Simulation summary

Al1 F6 Ni1 Tl1 (P312, No. 149), ε_biax = +2.4% in the (0001) plane / WC / magnetization M: 0.22 μ_B/atom
Ba1 Fe2 O6 Sr1 (P4/mmm, No. 123), up-up-down magnetic order / HSE06 (remark: doubtful) / magnetization M: 0.24 μ_B/atom